{"formula": "bare Cu(111)", "case": "reaction RuO4 → RuO3* + O* at a full inhibitor layer of CF3COOH (bound by CF3COOH → C2O2F3* + ½ H2; 6.1 per nm²), less one molecule per cell,, 1.48 nm² cell", "xc": "r2SCAN+rVV10", "remark": "the inhibitors move aside, over an unknown barrier", "Bader charge of the reacting Cu atom at the transition state [e]": 0.19, "Bader charge of the reacting Ru atom at the transition state [e]": 1.69, "Bader charge of the reacting O atom at the transition state [e]": -1.00}